Simulation summary

HSE06 on r²SCAN geometries run on SiC (P63mc, hexagonal), Li_i at the Si core of the vacancy-type Frank partial, 4H polytype, b = 1/4[0001], ξ along ⟨11-20⟩, faulted (0001) plane, lowest-energy core among those searched, 12.3 Å line length per defect (remark: the same calculation in r2SCAN missed its lab check in Si; the clean core has a lower form, which was corrected for) finished: binding energy to the dislocation (positive if they attract, Fermi level 0.59 eV above the valence band) = 1.38 eV, binding energy to the dislocation (positive if they attract, Fermi level 2.27 eV above the valence band) = 1.42 eV
HSE06 on r²SCAN geometries run on Si (Fd-3m, cubic), substitutional Ni on the Si site at a perfect screw dislocation, Burgers vector 1/2⟨110⟩, line along ⟨110⟩, core structure: glide set, reconstructed with a double period, one defect per 15.4 Å of line (remark: the same calculation in r2SCAN missed its lab check) finished: binding energy to the dislocation (positive if they attract, Fermi level at mid-gap, charge 0 at the core and -1 in the bulk) = 1.72 eV, binding energy to the dislocation (positive if they attract, charge 0) = 1.72 eV